Computed values

With r2SCAN+rVV10, we obtain for Rb<sub>3</sub>Ac<sub>3</sub>NpS<sub>8</sub> (R-3m) a nearest-neighbour bond length d(Np–S) of 2.74 Å, a nearest-neighbour bond length d(Ac–S) of 2.97 Å and a nearest-neighbour bond length d(Rb–S) of 3.37 Å. Calculations on Fr<sub>2</sub>AgSbCl<sub>6</sub> (Fm-3m) with r2SCAN with spin–orbit coupling yield a spin splitting ΔE<sub>VB</sub> of 0.00 meV, a spin-splitting coefficient α<sub>VB</sub> of 0.00 eV Å, a magnitude of the conduction-band spin splitting of 0.00 meV and a conduction band spin splitting parameter α<sub>c</sub> of 0.00 eV Å.